An In atom (with a share of the trapped electrons; neighbours O at 2.16, 2.16, 2.21 and 2.28 Å; nearest metal In at 3.07 Å; 2.03 Å from the defect) at an O vacancy (charge 0; the missing O was bonded to 3 In and 1 Ga; nearest metals In at 1.8 Å, In at 2.0 Å, In at 2.2 Å, Ga at 2.4 Å and Ga at 3.3 Å) in amorphous form of InGaZnO4 was studied in r2SCAN ΔSCF (remark: not checked against measurements; a learned potential made the glass), where its indium 3d core-level binding energy minus its mean value in the film without defects equals -0.35 eV.